Compound, Space group, Case, Functional, Result
K2NaTlI4, P2/m, "Te substituting for I (next to 3 K, 2 Na and 1 Tl), 1 in 16", HSE06, computed largest energy gap near the Fermi level 2.596 eV; computed ε(lowest unoccupied) − ε(highest occupied) 1.194 eV; net magnetic moment of the simulation cell (spin only) 1 μB; largest atomic spin magnetic moment 0.455 μB
Co2PdNi3, C2/m, "(100) face, d_slab = 8.2 Å", r2SCAN, magnetic moment 1.09 μB per atom